Simulation summary

* Ba₂CuPdSn₆ (space group Amm2, #38): r2SCAN+SOC volume per atom 27.1 Å^3/atom
* Be₃Hg₅S₆Se₂ (space group P3m1, #156): HSE06 (remark: doubtful: it includes the strain energy of another functional's geometry) ΔE_f -0.41 eV per atom
* MnCo₂In₃ (space group Cmmm, #65): SevenNet-l3i5 (machine-learned potential) ΔE_f 0.01 eV per atom
* 27R-SiC (space group R3m), +0.8% biaxial strain in the (0001) plane: r2SCAN ε_zz (z normal to the (0001) plane) -0.140 %
* ordered TaMo₀.₅W₀.₅C (space group P3m1, #156): PBEsol DOS within ~0.2 eV of E_F 0.371 states/eV per atom, G_H 163.8 GPa, Hill-averaged Young's modulus 412.8 GPa, elastic modulus C11 527.2 GPa, elastic modulus C12 145.4 GPa, elastic modulus C13 179.6 GPa
* Fe₅Al₄Si (space group P4/mmm, #123), (110) in-plane biaxial strain of -1.5%: PBEsol ε_zz (z normal to the (110) plane) 0.879 %
* AuZn2Al6 (space group P-62m): HISS minimum optical phonon frequency ω_min at the Γ point (imaginary modes negative) 82.72 cm⁻¹
* Ca₂CoPt₃ (space group C2/m, #12): optB88-vdW net spin moment 0.00 Bohr magnetons per atom